First-principles data

Formula; Space group; Theory; Result
EuAu2Ga2; I4/mmm, #139; r²SCAN; formation energy -0.6 eV per atom
RbNdSe2; R-3m, #166; r2SCAN+rVV10; formation energy -2.0 eV per atom
K2AgF4; P21/c; r2SCAN+rVV10; formation energy -2.3 eV per atom
ThSn2S4; I-42d, #122; HSE06; calculated least direct gap 1.85 eV